With vdW-DF-cx, we obtain for orthorhombic Au3Pd (space group Fmmm) a density of states N(E) averaged over approximately E_F ± 0.4 eV of 0.321 states/eV per atom.

Calculations on tetragonal BaPtIn3 (space group I4mm) with r²SCAN yield a density of states N(E) averaged over approximately E_F ± 0.2 eV of 0.470 states/eV per atom.

With SCAN+rVV10, we obtain for rhombohedral GeSnC3 (space group R-3m) an atomic volume of 12.5 Å^3/atom.

Calculations on ScTlS2 (space group R-3m) with RPA@r2SCAN yield a heat of formation of -1.66 eV per atom.